{"compound": "reactant complex of the gas-phase reaction Al(CH3CH(CH3)O)(CH3)2 + Si(OH)(CH3)(OSiH3)2 → Al(OSi(CH3)(OSiH3)2)(CH3)2 + CH3CH(CH3)OH", "system": "singlet; second reactant: a molecular model of a silanol beside a methyl; surface modeled: a low-k organosilicate", "method": "r2SCAN-D4//ωB97X-D3(BJ)", "remark": "not checked against measurements", "enthalpy at 298 K with respect to the infinitely separated reactants [kJ mol⁻¹]": -100.0}
{"compound": "reactant complex of the gas-phase ligand exchange Ni(CH2CHCH2)Cp + AlI3 → NiCpI + Al(CH2CHCH2)I2", "system": "singlet spin state", "method": "ωB97M-V//ωB97X-D3(BJ)", "remark": "not checked against measurements", "enthalpy at 298 K with respect to the infinitely separated reactants [kJ mol⁻¹]": -47.0}
{"compound": "pre-reaction complex of the gas-phase protolysis MoOCl4 + N2H4 → MoO(NH2NH)Cl3 + HCl", "system": "singlet spin state", "method": "PBE0-D3(BJ)//ωB97X-D3(BJ)", "remark": "not checked against measurements", "enthalpy at 298 K with respect to the infinitely separated reactants [kJ mol⁻¹]": -89.2}
{"compound": "intermediate species in the vapor-phase ligand exchange of SiCl4 with AlH3 producing SiHCl3 and AlH2Cl", "system": "spin singlet, original and newly formed bonds coexisting", "method": "r2SCAN-D4//ωB97X-D3(BJ)", "remark": "not checked against measurements", "enthalpy at 298 K with respect to the infinitely separated reactants [kJ mol⁻¹]": -4.8}
{"compound": "the product complex of the gas-phase ligand exchange MoOF4 + AlH(CH3)2 → MoH(O)F3 + Al(CH3)2F", "system": "singlet", "method": "PBE0-D3(BJ)//ωB97X-D3(BJ)", "remark": "not checked against measurements", "enthalpy at 298 K with respect to the infinitely separated reactants [kJ mol⁻¹]": -194.1}
{"compound": "pre-reactive complex for gas-phase ligand exchange between HfCl4 and SiH3N(CH3)2 to give Hf(N(CH3)2)Cl3 and SiH3Cl", "system": "singlet spin state", "method": "r2SCAN-D4//ωB97X-D3(BJ)", "remark": "not checked against measurements", "enthalpy at 298 K with respect to the infinitely separated reactants [kJ mol⁻¹]": -67.1}
{"compound": "reactant complex of the gas-phase reaction Ru(C2H5)Cp(CO)2 + Si(OH)4 → Ru(OSi(OH)3)(C2H5)(CO)2 + CpH", "system": "singlet; second reactant: a molecular model of a silanol, in a model with no Si-H; surface modeled: silica", "method": "PBE0-D3(BJ)//ωB97X-D3(BJ)", "remark": "not checked against measurements", "enthalpy at 298 K with respect to the infinitely separated reactants [kJ mol⁻¹]": -26.7}
{"compound": "an intermediate of the gas-phase ligand exchange TiF4 + BH3 → TiHF3 + BH2F", "system": "singlet, with both the old and the new bonds", "method": "PBE0-D3(BJ)//ωB97X-D3(BJ)", "remark": "not checked against measurements", "enthalpy at 298 K with respect to the infinitely separated reactants [kJ mol⁻¹]": -47.5}
{"compound": "GeCl3CH2CH3···Zn(C2H5)Cl product complex formed by gas-phase ligand exchange between GeCl4 and Zn(C2H5)2", "system": "singlet spin state", "method": "ωB97M-V//ωB97X-D3(BJ)", "remark": "not checked against measurements", "enthalpy at 298 K with respect to the infinitely separated reactants [kJ mol⁻¹]": -155.1}
{"compound": "the product complex of the gas-phase ligand exchange TiF4 + Al(CH3)3 → Ti(CH3)F3 + Al(CH3)2F", "system": "singlet", "method": "r2SCAN-D4//ωB97X-D3(BJ)", "remark": "not checked against measurements", "enthalpy at 298 K with respect to the infinitely separated reactants [kJ mol⁻¹]": -126.1}
{"compound": "reactant complex of the gas-phase ligand exchange Rh(acac)(cod) + Zn(C2H5)2 → Rh(C2H5)(cod) + Zn(C2H5)(acac)", "system": "singlet; acac: acetylacetonate, cod: 1,5-cyclooctadiene", "method": "ωB97M-V//ωB97X-D3(BJ)", "remark": "not checked against measurements", "enthalpy at 298 K with respect to the infinitely separated reactants [kJ mol⁻¹]": -41.1}
{"compound": "pre-reaction complex of the gas-phase silylation RhCl(PF3)2 + SiH4 → Rh(SiH3)(PF3)2 + HCl", "system": "singlet spin state", "method": "PW6B95-D3(BJ)//ωB97X-D3(BJ)", "remark": "not checked against measurements", "enthalpy at 298 K with respect to the infinitely separated reactants [kJ mol⁻¹]": -75.1}
{"compound": "pre-reaction complex of the gas-phase ligand exchange WOF4 + AlCl3 → WOClF3 + AlCl2F", "system": "singlet spin state", "method": "PBE0-D3(BJ)//ωB97X-D3(BJ)", "remark": "not checked against measurements", "enthalpy at 298 K with respect to the infinitely separated reactants [kJ mol⁻¹]": -73.0}
{"compound": "the reactant complex of the gas-phase reaction HfCp2Cl2 + Si(O)(OSiH3)2 → Hf(OSi(OSiH3)2(cyclo[CHCHCHCHCH]))CpCl2", "system": "singlet; second reactant: a molecular model of a silanone, which is an Si=O; surface modeled: silica", "method": "ωB97M-V//ωB97X-D3(BJ)", "remark": "not checked against measurements", "enthalpy at 298 K with respect to the infinitely separated reactants [kJ mol⁻¹]": -81.0}
{"compound": "reactant complex of the gas-phase reaction MoO2Br2 + Si(OCH3)(OSiH3)3 → MoO2(OSi(OSiH3)3)Br + CH3Br", "system": "singlet; second reactant: a molecular model of a methoxy group; surface modeled: silica", "method": "r2SCAN-D4//ωB97X-D3(BJ)", "remark": "not checked against measurements", "enthalpy at 298 K with respect to the infinitely separated reactants [kJ mol⁻¹]": -39.9}
{"compound": "product complex of the gas-phase silylation ScCp3 + SiH4 → Sc(SiH3)Cp2 + CpH", "system": "singlet spin state", "method": "r2SCAN-D4//ωB97X-D3(BJ)", "remark": "not checked against measurements", "enthalpy at 298 K with respect to the infinitely separated reactants [kJ mol⁻¹]": 52.1}
{"compound": "intermediate species in the vapor-phase ligand exchange of Rh(CH2CHCH2)(CO)2 with AlH3 producing RhH(CO)2 and AlH2(CH2CHCH2)", "system": "spin singlet, original and newly formed bonds coexisting", "method": "r2SCAN-D4//ωB97X-D3(BJ)", "remark": "not checked against measurements", "enthalpy at 298 K with respect to the infinitely separated reactants [kJ mol⁻¹]": -80.1}
{"compound": "reactant complex of the gas-phase reaction Si(CH3)3(NHSi(CH3)3) + HOSiH2OSiH2OH → Si(CH3)3(OSiH2OSiH2OH) + Si(CH3)3(NH2)", "system": "singlet; second reactant: a molecular model of a pair of neighbouring silanols; surface modeled: silica", "method": "ωB97M-V//ωB97X-D3(BJ)", "remark": "not checked against measurements", "enthalpy at 298 K with respect to the infinitely separated reactants [kJ mol⁻¹]": -45.4}
{"compound": "product complex of the gas-phase ligand exchange Ir(acac)(CO)2 + AlH3 → IrH(CO)2 + AlH2(acac)", "system": "singlet; acac: acetylacetonate", "method": "PW6B95-D3(BJ)//ωB97X-D3(BJ)", "remark": "not checked against measurements", "enthalpy at 298 K with respect to the infinitely separated reactants [kJ mol⁻¹]": -141.0}
{"compound": "pre-reaction complex of the gas-phase protolysis RhCl(PF3)2 + HI → RhI(PF3)2 + HCl", "system": "singlet spin state", "method": "PW6B95-D3(BJ)//ωB97X-D3(BJ)", "remark": "not checked against measurements", "enthalpy at 298 K with respect to the infinitely separated reactants [kJ mol⁻¹]": -78.5}
{"compound": "reactant complex of the gas-phase abstraction Rh(Me-amd)(CO)2 + H → Rh(CH3NC(CH2)NCH3)(CO)2 + H2", "system": "doublet; Me-amd: N,N'-dimethylacetamidinate", "method": "PW6B95-D3(BJ)//ωB97X-D3(BJ)", "remark": "not checked against measurements", "enthalpy at 298 K with respect to the infinitely separated reactants [kJ mol⁻¹]": -103.7}
{"compound": "the reactant complex of the gas-phase reaction Mo(MeCp)(CO)2(NO) + SiH(NH2)3 → MoH(CO)2(NO) + Si(NH2)3(cyclo[C(CH3)CHCHCHCH])", "system": "singlet; second reactant: a molecular model of a hydride on nitride; surface modeled: silicon nitride", "method": "r2SCAN-D4//ωB97X-D3(BJ)", "remark": "not checked against measurements", "enthalpy at 298 K with respect to the infinitely separated reactants [kJ mol⁻¹]": -17.9}
{"compound": "the product complex of the gas-phase reaction Al(CH3CH(CH3)O)(CH3)2 + HOSiH2OSiH2OH → Al(OSiH2OSiH2OH)(CH3)2 + CH3CH(CH3)OH", "system": "singlet; path: proton relay through the neighboring OH; second reactant: a molecular model of a pair of neighbouring silanols; surface modeled: silica", "method": "ωB97M-V//ωB97X-D3(BJ)", "remark": "not checked against measurements", "enthalpy at 298 K with respect to the infinitely separated reactants [kJ mol⁻¹]": -158.9}
{"compound": "intermediate of the gas-phase ligand exchange MoO2Br2 + Al(N(CH3)2)3 → MoO2(N(CH3)2)Br + Al(N(CH3)2)2Br", "system": "spin singlet, original and newly formed bonds coexisting", "method": "ωB97M-V//ωB97X-D3(BJ)", "remark": "not checked against measurements", "enthalpy at 298 K with respect to the infinitely separated reactants [kJ mol⁻¹]": -130.0}
{"compound": "intermediate species in the vapor-phase ligand exchange of RhCl(PF3)2 with AlH(CH3)2 producing RhH(PF3)2 and Al(CH3)2Cl", "system": "spin singlet, original and newly formed bonds coexisting", "method": "ωB97M-V//ωB97X-D3(BJ)", "remark": "not checked against measurements", "enthalpy at 298 K with respect to the infinitely separated reactants [kJ mol⁻¹]": -245.7}
{"compound": "the reactant complex of the gas-phase reaction MoO2Br2 + SiH3NHSiH3 → MoO2(N(SiH3)2)Br + HBr", "system": "singlet; second reactant: a molecular model of an imide bridge; surface modeled: silicon nitride", "method": "PBE0-D3(BJ)//ωB97X-D3(BJ)", "remark": "not checked against measurements", "enthalpy at 298 K with respect to the infinitely separated reactants [kJ mol⁻¹]": -35.7}
{"compound": "HfHF3···SiHCl2F product complex formed by gas-phase ligand exchange between HfF4 and SiH2Cl2", "system": "singlet spin state", "method": "PW6B95-D3(BJ)//ωB97X-D3(BJ)", "remark": "not checked against measurements", "enthalpy at 298 K with respect to the infinitely separated reactants [kJ mol⁻¹]": 45.0}
{"compound": "the reactant complex of the gas-phase ligand exchange MoBr4 + SiH2Cl2 → MoBr3Cl + SiH2BrCl", "system": "triplet", "method": "r2SCAN-D4//ωB97X-D3(BJ)", "remark": "not checked against measurements", "enthalpy at 298 K with respect to the infinitely separated reactants [kJ mol⁻¹]": -2.1}
{"compound": "precursor complex for the gas-phase NbBr5 + SiF2 → Nb(SiBrF2)Br4 insertion", "system": "singlet spin state", "method": "r2SCAN-D4//ωB97X-D3(BJ)", "remark": "not checked against measurements", "enthalpy at 298 K with respect to the infinitely separated reactants [kJ mol⁻¹]": -38.9}
{"compound": "WHCl4···SiH3SiH2Cl product complex formed by gas-phase ligand exchange between WCl5 and Si2H6", "system": "multiplicity: doublet", "method": "ωB97M-V//ωB97X-D3(BJ)", "remark": "not checked against measurements; strong spin-orbit coupling is left out", "enthalpy at 298 K with respect to the infinitely separated reactants [kJ mol⁻¹]": -30.6}
{"compound": "reactant-side complex (CH3C(O)OH + Si(O)(OSiH3)3 → CH2C(O)OH + Si(OH)(OSiH3)3, gas phase)", "system": "doublet; second reactant: a molecular model of a non-bridging oxygen, which is an Si-O radical; surface modeled: silica", "method": "PBE0-D3(BJ)//ωB97X-D3(BJ)", "remark": "not checked against measurements", "enthalpy at 298 K with respect to the infinitely separated reactants [kJ mol⁻¹]": -56.6}
{"compound": "reactant complex (RC) of the oxidative addition RhCl(PF3)(g) + HCl(g) → RhHCl2(PF3)(g)", "system": "triplet electronic state", "method": "r2SCAN-D4//ωB97X-D3(BJ)", "remark": "not checked against measurements", "enthalpy at 298 K with respect to the infinitely separated reactants [kJ mol⁻¹]": -49.5}